DFT results

crystal; symmetry; system; theory; remark; result
GeZrO3; No. 221; -; hybrid DFT (HSE06); -; calculated band gap 2.50 eV
zinc-blende CdS; No. 216; -; Stillinger-Weber (force field); doubtful: it includes the strain energy of another functional's geometry; energy relative to the wurtzite structure -0.16 meV/atom
NiCu; No. 65; -; DFT (PBEsol); doubtful: the k-mesh, or the interpolation on it, may be too coarse; "density of states within about 0.2 eV of the Fermi level 0.859 states/eV per atom; mean Fermi velocity 3.324 10⁵ m/s"
CdZnHf2O6; No. 146; -; DFT (PBEsol); -; "shear modulus (Hill average) 45.29 GPa; Young's modulus (Hill average) 124.1 GPa; elastic constant C11 293.7 GPa; elastic constant C12 164.9 GPa; elastic constant C13 95.77 GPa"
Al3V3N8; No. 166; -3% biaxial strain in the (0001) plane; PET-MAD-S 1.6+D3(BJ) (machine-learned potential); -; volume 9.2 Å³/atom
AgBiO2; No. 11; -; DFT (LDA); -; calculated band gap 1.03 eV
LaBiLu2O6; No. 164; -; vdW-DF2; -; mean electron effective mass 0.53 m_e
NbFe3; Fm-3m; -; DFT (PBEsol); -; net magnetic moment 1.28 μB/atom